Calculated properties

Formula	Symmetry	System	Theory	Remark	Result	experiment
SmCuSn	P63mc	-	DFT (r2SCAN)	4f levels left out	calculated energy gap 0.00 eV	-
Ta2NbRu3	Pmma	-	DFT (r2SCAN)	-	modulus of rigidity 79 GPa; elastic modulus (E) 215 GPa	-
SrPtIn2	Cmcm	-	r2SCAN+rVV10	-	mean formation energy of a set of vacancies 1.32 eV	-
AuSbSO2F6	P21/c	-	DFT (r2SCAN)	-	magnetic moment per atom 0.00 Bohr magnetons per atom	-
Co₄Ta₄Si₇	I4/mmm, tetragonal	(100)-oriented surface	DFT (r2SCAN)	-	r2SCAN-calculated hydrogen adsorption energy ΔE_H -0.97 eV; OH adsorption energy (r2SCAN) -1.437 eV; r²SCAN adsorption energy difference ΔE_H − ΔE_OH 0.47 eV	-
Ga₂Zn₃CdAg₂S₈	P1, triclinic	(001)-oriented surface	DFT (r2SCAN)	-	surface energy per unit area 0.44 J/m²	-
Zr₃AsTe₃	P6₃/m, hexagonal	(11-20)-oriented surface	DFT (PBEsol)	-	work function 4.26 eV	-
ZnHg₂Te₃	Cc, monoclinic	-	derived from HSE06, and from the study of doping limits (r2SCAN+rVV10, against HSE06's band edges)	-	doping-limit window width 1.33 eV	-
Pr2AuP3	Pnma	(213) surface	DFT (r2SCAN)	-	surface energy per unit area 0.94 J/m²	-
ordered ScMg₁.₅Hg₁.₅	P6₃/mcm, hexagonal	-	DFT (r2SCAN)	-	magnetic moment per atom 0.00 Bohr magnetons per atom	-
8H-SiC	P6₃mc, hexagonal	B_Si	r2SCAN, against HSE06's band edges	-	depth ΔE of the deepest defect level from the closer of Ec and Ev 0.44 eV; B acceptor level above the valence band maximum 0.44 eV	-
ScSnO2	R-3m	(01-18) surface	r2SCAN+rVV10	-	work function 3.86 eV	-
YLiS₂	R-3m, rhombohedral	-	r2SCAN+rVV10	-	cell volume per atom 20.1 Å³/atom	-
beta-GeS₂	P2₁/c, monoclinic	-	hybrid DFT (HSE06)	-	calculated energy gap 3.47 eV	GeS2 (amorphous): optical gap = 3.07 eV
BiPdTe	P213	(201) surface	DFT (r2SCAN)	-	surface energy per unit area 0.55 J/m²	-
cubic TiSrO₃	Pm-3m, cubic	(110)-oriented surface	r2SCAN+rVV10	-	surface energy per unit area 1.45 J/m²	-
AlAgS₂	P3m1, trigonal	(10-11)-oriented surface	DFT (r2SCAN)	perhaps lowered by a distortion	surface energy per unit area 0.43 J/m²	-
OsV₃Ta₂	R-3m, rhombohedral	-	DFT (r2SCAN)	-	modulus of rigidity 105 GPa; elastic modulus (E) 275 GPa	-
B2 BeNi	-	-	DFT (r2SCAN)	-	magnetic moment per atom 0.00 Bohr magnetons per atom	-
Al₄Mo	Cm, monoclinic	-	DFT (r2SCAN)	-	mass per unit volume 4.29 g/cm^3; decomposition energy ΔEd (compound minus competing phases) 45 meV/atom; cohesive energy (E_coh) 4.26 eV atom⁻¹; DOS at the Fermi level 0.37 per eV per atom	density = 4.287 g/cm³ (X-ray)
MnW₅B₁₈	P3m1, trigonal	-	DFT (r2SCAN)	-	bulk modulus B 277 GPa	-
BaZnO2	P3121	-	hybrid DFT (HSE06)	-	calculated min. direct gap 4.00 eV	-
FeY	R-3m, rhombohedral	-	r2SCAN+rVV10	-	cell volume per atom 23.0 Å³/atom	-
Zn₂MgAs₂	P-3m1, trigonal	-	r2SCAN+rVV10	-	cell volume per atom 18.8 Å³/atom	-